Calculations on a single Ag adatom at a close-packed step of Al(100) with transition-state theory on r2SCAN+rVV10 (remark: this method missed its lab check on barriers; the prefactor is assumed, and may be tenfold off) yield a rate per path of descending the step by exchange (25 °C) of 2.5 s⁻¹, a rate per path of descending the step by exchange (100 °C) of 660 s⁻¹, a rate per path of descending the step by exchange (250 °C) of 380000 s⁻¹ and a rate per path of descending the step by exchange (400 °C) of 1.3e+07 s⁻¹.

With transition-state theory on RPBE with r2SCAN+rVV10's prefactor, we obtain for a single Mo adatom at a B step (with a triangular microfacet) of Re(0001) (remark: the same calculation in r2SCAN+rVV10 missed its lab check on barriers; the prefactor is assumed, and may be tenfold off) a rate per path of descending the step by exchange (25 °C) of 0.0016 s⁻¹, a rate per path of descending the step by exchange (100 °C) of 1.8 s⁻¹, a rate per path of descending the step by exchange (250 °C) of 5400 s⁻¹ and a rate per path of descending the step by exchange (400 °C) of 460000 s⁻¹.

Calculations on a single Al adatom at an A step (with a square microfacet) of Pd(111) with transition-state theory on r2SCAN+rVV10 with PBEsol's prefactor (remark: this method missed its lab check on barriers; the adatom is metastable, as it's lower once it enters or rearranges the surface; the slab's magnetism may be an artefact; the prefactor is assumed, and may be tenfold off; only a scale, as the barrier is under 3 kT) yield a rate per path of descending the step by exchange (25 °C) of 3.1e+11 s⁻¹, a rate per path of descending the step by exchange (100 °C) of 5.2e+11 s⁻¹, a rate per path of descending the step by exchange (250 °C) of 9.5e+11 s⁻¹ and a rate per path of descending the step by exchange (400 °C) of 1.3e+12 s⁻¹.

With transition-state theory on RPBE with r2SCAN+rVV10's prefactor, we obtain for a single In adatom at a B step (with a triangular microfacet) of Zn(0001) (remark: the same calculation in r2SCAN+rVV10 missed its lab check on barriers; the prefactor is assumed, and may be tenfold off; only a scale, as the barrier is under 3 kT) a rate per path of descending the step by exchange (400 °C) of 4.6e+10 s⁻¹.

Calculations on a single Sb adatom at a close-packed step on vicinal Au(100) with transition-state theory on r2SCAN+rVV10 (remark: this method missed its lab check on barriers; the prefactor is assumed, and may be tenfold off) yield a rate per path of descending the step by exchange (25 °C) of 0.00015 s⁻¹, a rate per path of descending the step by exchange (100 °C) of 0.27 s⁻¹, a rate per path of descending the step by exchange (250 °C) of 1300 s⁻¹ and a rate per path of descending the step by exchange (400 °C) of 150000 s⁻¹.

With transition-state theory on RPBE with r2SCAN+rVV10's prefactor, we obtain for an isolated Cr adatom at the B-type step (triangular microfacet) on Cu(111) (remark: the same calculation in r2SCAN+rVV10 missed its lab check on barriers; the prefactor is assumed, and may be tenfold off) a rate per path of descending the step by exchange (25 °C) of 4.4e+08 s⁻¹, a rate per path of descending the step by exchange (100 °C) of 2.3e+09 s⁻¹, a rate per path of descending the step by exchange (250 °C) of 1.5e+10 s⁻¹ and a rate per path of descending the step by exchange (400 °C) of 4.1e+10 s⁻¹.

Calculations on a single Ti adatom at a close-packed step of Ir(100) with transition-state theory on RPBE with r2SCAN+rVV10's prefactor (remark: the same calculation in r2SCAN+rVV10 missed its lab check on barriers; the prefactor is assumed, and may be tenfold off) yield a rate per path of descending the step by exchange (25 °C) of 8.7e-10 s⁻¹, a rate per path of descending the step by exchange (100 °C) of 1.9e-05 s⁻¹, a rate per path of descending the step by exchange (250 °C) of 1.7 s⁻¹ and a rate per path of descending the step by exchange (400 °C) of 930 s⁻¹.

With transition-state theory on PBEsol with r2SCAN+rVV10's prefactor, we obtain for an isolated Al adatom at the A-type step (square microfacet) of Ag(111) (remark: the same calculation in r2SCAN+rVV10 missed its lab check on barriers; the adatom is metastable, as it's lower once it enters or rearranges the surface; the prefactor is assumed, and may be tenfold off; only a scale, as the barrier is under 3 kT) a rate per path of descending the step by exchange (25 °C) of 1.5e+12 s⁻¹, a rate per path of descending the step by exchange (100 °C) of 1.7e+12 s⁻¹, a rate per path of descending the step by exchange (250 °C) of 1.9e+12 s⁻¹ and a rate per path of descending the step by exchange (400 °C) of 2.1e+12 s⁻¹.

With transition-state theory on r2SCAN+rVV10 with RPBE's prefactor, we obtain for a single Pt adatom at an A step (with a square microfacet) of Co(0001) (remark: this method missed its lab check on barriers; the prefactor is assumed, and may be tenfold off; only a scale, as the barrier is under 3 kT) a rate per path of descending the step by exchange (25 °C) of 8.1e+11 s⁻¹, a rate per path of descending the step by exchange (100 °C) of 9.3e+11 s⁻¹, a rate per path of descending the step by exchange (250 °C) of 1.1e+12 s⁻¹ and a rate per path of descending the step by exchange (400 °C) of 1.2e+12 s⁻¹.

Calculations on an isolated Au adatom at the A-type step (square microfacet) of Zr(0001) with transition-state theory on r2SCAN+rVV10 with PBEsol's prefactor (remark: this method missed its lab check on barriers; the slab's magnetism may be an artefact; the prefactor is assumed, and may be tenfold off) yield a rate per path of descending the step by exchange (25 °C) of 440000 s⁻¹, a rate per path of descending the step by exchange (100 °C) of 9e+06 s⁻¹, a rate per path of descending the step by exchange (250 °C) of 2.7e+08 s⁻¹ and a rate per path of descending the step by exchange (400 °C) of 1.8e+09 s⁻¹.

Calculations on an isolated Ta adatom at the B-type step (triangular microfacet) on Pt(111) with transition-state theory on PBEsol (remark: the same calculation in r2SCAN+rVV10 missed its lab check on barriers; the adatom is metastable, as it's lower once it enters or rearranges the surface; the prefactor is assumed, and may be tenfold off) yield a rate per path of descending the step by exchange (25 °C) of 1.2e+11 s⁻¹.

With transition-state theory on RPBE with PBEsol's prefactor, we obtain for a single Ni adatom at a close-packed step of Rh(100) (remark: the same calculation in r2SCAN+rVV10 missed its lab check on barriers; the prefactor is assumed, and may be tenfold off) a rate per path of descending the step by exchange (25 °C) of 1.8e-05 s⁻¹, a rate per path of descending the step by exchange (100 °C) of 0.054 s⁻¹, a rate per path of descending the step by exchange (250 °C) of 490 s⁻¹ and a rate per path of descending the step by exchange (400 °C) of 76000 s⁻¹.

With transition-state theory on PBEsol, we obtain for an isolated Al adatom at the B-type step (triangular microfacet) on Ru(0001) (remark: the same calculation in r2SCAN+rVV10 missed its lab check on barriers; the prefactor is assumed, and may be tenfold off) a rate per path of descending the step by exchange (25 °C) of 2.8 s⁻¹, a rate per path of descending the step by exchange (100 °C) of 770 s⁻¹, a rate per path of descending the step by exchange (250 °C) of 460000 s⁻¹ and a rate per path of descending the step by exchange (400 °C) of 1.6e+07 s⁻¹.

Calculations on a single Mo adatom at a close-packed step on Mo(110) with Ni in every other edge site with transition-state theory on r2SCAN+rVV10 with PBEsol's prefactor (remark: this method missed its lab check on barriers; the adatom is metastable, as it's lower once it enters or rearranges the surface; the slab's magnetism may be an artefact; the added element's arrangement is assumed; the prefactor is assumed, and may be tenfold off) yield a rate per path of descending the step by exchange (25 °C) of 1.6e+07 s⁻¹, a rate per path of descending the step by exchange (100 °C) of 1.7e+08 s⁻¹, a rate per path of descending the step by exchange (250 °C) of 2.5e+09 s⁻¹ and a rate per path of descending the step by exchange (400 °C) of 1.1e+10 s⁻¹.